DFT results

Compound	Space group	Case	Method	Result
CuCo2O4	No. 160	[0001] axis strained by +3%, remaining dimensions unchanged	GGA-PBEsol	average nearest-neighbor distance 1.903 Å; shortest Cu nearest-neighbour distance 1.946 Å; distance from copper to the furthest atom in its first coordination sphere 2.029 Å
BaAl2ZrO6	No. 123	-	HSE06@PBE	theoretical E_gap 3.6 eV